Simulation summary

Crystal  System  Theory  Remark  Result
gaseous Cu(allyl)  name: (allyl)copper  binary-encounter-Bethe (BEB) theory on Hartree-Fock orbitals with an ωB97M-V threshold  not checked against measurements; Hartree-Fock's electronic state may differ from DFT's  σ_max (total electron-impact ionization) 10.6 Å²; electron energy at the ionization cross section maximum 84 eV
gaseous Zr(NH2)3(NMe2)  name: triamido(dimethylamido)zirconium  binary-encounter-Bethe (BEB) theory on Hartree-Fock orbitals with an ωB97M-V threshold  not checked against measurements; Hartree-Fock's electronic state may differ from DFT's  σ_max (total electron-impact ionization) 20.0 Å²; electron energy at the ionization cross section maximum 77 eV
gaseous TiCp2Me  name: bis(cyclopentadienyl)(methyl)titanium  binary-encounter-Bethe (BEB) theory on Hartree-Fock orbitals with an ωB97M-V threshold  not checked against measurements; Hartree-Fock's electronic state may differ from DFT's  σ_max (total electron-impact ionization) 29.0 Å²; electron energy at the ionization cross section maximum 72 eV
gaseous NbCl4(NCO)  name: tetrachloro(isocyanato)niobium  binary-encounter-Bethe (BEB) theory on Hartree-Fock orbitals with an ωB97M-V threshold  not checked against measurements; Hartree-Fock's electronic state may differ from DFT's  σ_max (total electron-impact ionization) 19.0 Å²; electron energy at the ionization cross section maximum 78 eV
gaseous CFCl3  name: trichlorofluoromethane  binary-encounter-Bethe (BEB) theory on Hartree-Fock orbitals with an ωB97M-V threshold  -  σ_max (total electron-impact ionization) 11.0 Å²
gaseous SiMe2Cl  name: chlorodimethylsilicon  binary-encounter-Bethe (BEB) theory on Hartree-Fock orbitals with an ωB97M-V threshold  not checked against measurements  σ_max (total electron-impact ionization) 12.2 Å²; electron energy at the ionization cross section maximum 68 eV
gaseous Rh(iPr-amd)(CO)2  name: dicarbonyl(N,N'-diisopropylacetamidinato)rhodium  binary-encounter-Bethe (BEB) theory on Hartree-Fock orbitals with an ωB97M-V threshold  not checked against measurements; Hartree-Fock's electronic state may differ from DFT's  σ_max (total electron-impact ionization) 33.9 Å²; electron energy at the ionization cross section maximum 82 eV
gaseous i-C4H10  name: isobutane  binary-encounter-Bethe (BEB) theory on Hartree-Fock orbitals with an ωB97M-V threshold  -  σ_max (total electron-impact ionization) 11.1 Å²